SiH₄ on Si-terminated tetragonal MoSi₂(112) in the presence of preadsorbed fluorine (16.9 × 10¹⁴ atoms/cm²), surface cell area 1.24 nm² by rev-vdW-DF2 (remark: the surface itself rearranges; the layer has a lower arrangement that the search missed; may include a further rebuilding of the surface) → Si-H bond length within the adsorbate 1.49 Å